{"compound": "BiSnAu", "space_group": "No. 156", "method": "MACE-MPA-0 (machine-learned potential)", "arithmetic mean of the Voigt and Reuss shear moduli [GPa]": 5.86, "Young's modulus (Voigt–Reuss–Hill average) [GPa]": 16.51, "elastic stiffness constant C11 [GPa]": 35.44, "elastic stiffness constant C12 [GPa]": 23.23, "elastic stiffness constant C13 [GPa]": 28.66, "elastic stiffness constant C33 [GPa]": 42.93}
{"compound": "Cd4BaGeSi2", "space_group": "No. 123", "method": "SevenNet-0 (machine-learned potential)", "arithmetic mean of the Voigt and Reuss shear moduli [GPa]": 13.45, "Young's modulus (Voigt–Reuss–Hill average) [GPa]": 37.09, "elastic stiffness constant C11 [GPa]": 72.39, "elastic stiffness constant C12 [GPa]": 34.97, "elastic stiffness constant C13 [GPa]": 44.45, "elastic stiffness constant C33 [GPa]": 66.38}
{"compound": "LaRuMnSi2", "space_group": "I-4m2", "method": "LDA", "remark": "doubtful", "arithmetic mean of the Voigt and Reuss shear moduli [GPa]": 62.87, "Young's modulus (Voigt–Reuss–Hill average) [GPa]": 163.4, "elastic stiffness constant C11 [GPa]": 224.8, "elastic stiffness constant C12 [GPa]": 104.5, "elastic stiffness constant C13 [GPa]": 109.7, "elastic stiffness constant C33 [GPa]": 150.4}
{"compound": "AlNi2Sr2", "space_group": "No. 71", "method": "MACE-MPA-0 (machine-learned potential)", "arithmetic mean of the Voigt and Reuss shear moduli [GPa]": 21.59, "Young's modulus (Voigt–Reuss–Hill average) [GPa]": 52.80, "VRH Poisson's ratio": 0.223, "longitudinal sound velocity v_l (polycrystalline) [km s⁻¹]": 3.654, "isotropic aggregate V_S [km s⁻¹]": 2.182, "elastic-constant Debye temperature T_D [K]": 251.3}